First-principles data

[r2SCAN0] boron subphosphide [#166]: energy of formation = -0.34 eV per atom [expt.: formation enthalpy -129.7 kJ/mol (298 K, from white phosphorus; uncertainty up to 25 kcal/mol; assumed Debye temperature used, vapour equilibrium)]
[PBE+D3] V₄Ag₁₁KO₁₆ [#61]: energy of formation = -1.17 eV per atom
[B3LYP] terbium tetraboride [#127]: energy of formation = -0.62 eV per atom
[B3LYP] barium zinc fluoride [#36]: energy of formation = -3.41 eV per atom
[r2SCAN+rVV10] LuCo3B2 [P6/mmm]: energy of formation = -0.46 eV per atom
[BEEF-vdW] lanthanum nickel carbide [#38]: energy of formation = -0.25 eV per atom
[HSEsol] α-bismuth(III) oxide [#14]: energy of formation = -1.17 eV per atom [expt.: formation enthalpy -138 kcal/mol (298 K)]
[optB86b-vdW] tetragonal cerium dicarbide [#139]: energy of formation = -0.22 eV per atom [expt.: formation enthalpy -97.1 kJ/mol (tetragonal, 298 K)]